{"compound": "LaCd2O2(AsO4)", "space_group": "Cmc21", "method": "r²SCAN", "volume per atom [A^3/atom]": 14.3}